CaCdAsI [Pmm2], +2% [001] uniaxial strain by DFT-PBEsol => longest distance from Cd to its first shell of neighbours 2.539 Å, mean transverse strain -0.801 %
wurtzite SiC, -1% [0001] uniaxial strain by DFT-r2SCAN => lowest optical phonon at the zone centre (negative if imaginary) 271.1 cm⁻¹
SiGeO4 [Cmmm] by GW (G0W0@PBEsol) => calculated band gap 5.28 eV
MnFeNi2 [Pmmm], +2.4% shear deformation between [010] and [001] by MEAM (force field) (remark: not the ground state) => energy relative to the unstrained cell 1.630 meV/atom, shear stress 1.875 GPa